PBEsol gives LuSc5Ta2O14 (lutetium scandium tantalum oxide) (C2, no. 5) a volume of 11.6 Å³/atom.

SevenNet-l3i5 (machine-learned potential) gives SrAl2SnO6 (strontium aluminum tin oxide) (P4/mmm, no. 123) a volume of 10.7 Å³/atom.